{"compound": "reaction Sc(N(CH3)2)3* → Sc(CH3NCH2)(N(CH3)2)2* + H* on Al/Sc-terminated Al3Sc(111) precovered with 10.3 Sc per nm²", "system": "2.03 nm² cell", "method": "rev-vdW-DF2", "remark": "the program warned about an electronic state", "r(C···H) of the scissile bond in the transition structure [angstrom]": 1.54, "modulus of the imaginary harmonic frequency of the transition structure on a rigid slab [cm-1]": 1013, "total net Bader charge of the adsorbed species in the TS geometry [e]": -1.44, "ZPE correction to the forward barrier [eV]": -0.18}
{"compound": "reaction Ru(C2H5)Cp(CO)2* → Ru(CH3CH)Cp(CO)2* + H* on Ru(10-15) precovered with 11.8 H per nm²", "system": "1.69 nm² cell", "method": "rev-vdW-DF2", "r(C···H) of the scissile bond in the transition structure [angstrom]": 1.48, "modulus of the imaginary harmonic frequency of the transition structure on a rigid slab [cm-1]": 663, "total net Bader charge of the adsorbed species in the TS geometry [e]": -0.80, "ZPE correction to the forward barrier [eV]": -0.13}
{"compound": "surface reaction cyclo[CCHCH(O)CHCH](ads) → cyclo[CCCHCH(O)CH](ads) + H(ads) on Rh(100)", "method": "rev-vdW-DF2", "r(C···H) of the scissile bond in the transition structure [angstrom]": 1.68, "modulus of the imaginary harmonic frequency of the transition structure on a rigid slab [cm-1]": 772, "total net Bader charge of the adsorbed species in the TS geometry [e]": -0.84, "ZPE correction to the forward barrier [eV]": -0.14}
{"compound": "reaction Ni(iPr-dad)2* → Ni(CH3CH(CH3)NCHCHNC(CH3)CH3)(iPr-dad)* + H* on Al/Ni-terminated NiAl(110) precovered with 8.5 H per nm²", "system": "1.64 nm² cell, iPr-dad: 1,4-diisopropyl-1,4-diazabutadiene", "method": "rev-vdW-DF2", "r(C···H) of the scissile bond in the transition structure [angstrom]": 1.87, "modulus of the imaginary harmonic frequency of the transition structure on a rigid slab [cm-1]": 337, "total net Bader charge of the adsorbed species in the TS geometry [e]": -0.35, "ZPE correction to the forward barrier [eV]": -0.18}
{"compound": "surface reaction cyclo[CH(O)CHCHCHCH](ads) → cyclo[CCHCH(O)CHCH](ads) + H(ads) on Ir(100)", "method": "rev-vdW-DF2", "r(C···H) of the scissile bond in the transition structure [angstrom]": 1.60, "modulus of the imaginary harmonic frequency of the transition structure on a rigid slab [cm-1]": 911, "total net Bader charge of the adsorbed species in the TS geometry [e]": -0.71, "ZPE correction to the forward barrier [eV]": -0.20}
{"compound": "reaction Ti(C6H6)2* → Ti(cyclo[CCHCHCHCHCH])(C6H6)* + H* on N/Ti-terminated TiN(100)", "method": "rev-vdW-DF2", "remark": "the barrier may be too low, as DFT didn't follow the whole path", "r(C···H) of the scissile bond in the transition structure [angstrom]": 1.52, "modulus of the imaginary harmonic frequency of the transition structure on a rigid slab [cm-1]": 877, "total net Bader charge of the adsorbed species in the TS geometry [e]": -0.47, "ZPE correction to the forward barrier [eV]": -0.14}
{"compound": "H transfer from adsorbed CH₃CHC to the Mo/Si-terminated tetragonal MoSi₂(110) surface to give CH₂CHC* and H*", "method": "rev-vdW-DF2", "r(C···H) of the scissile bond in the transition structure [angstrom]": 1.62, "modulus of the imaginary harmonic frequency of the transition structure on a rigid slab [cm-1]": 759, "total net Bader charge of the adsorbed species in the TS geometry [e]": -1.89, "ZPE correction to the forward barrier [eV]": -0.13}
{"compound": "Ti(CH₃)Cl₃* dissociation to Ti(CH₂)Cl₃* + H* over I-precovered (5.9 nm⁻²), Si-terminated C54-TiSi₂(111)", "system": "1.36 nm² cell", "method": "rev-vdW-DF2", "remark": "the layer has a lower arrangement that the search missed; the surface itself rearranges", "r(C···H) of the scissile bond in the transition structure [angstrom]": 1.66, "modulus of the imaginary harmonic frequency of the transition structure on a rigid slab [cm-1]": 786, "total net Bader charge of the adsorbed species in the TS geometry [e]": -0.90, "ZPE correction to the forward barrier [eV]": -0.15}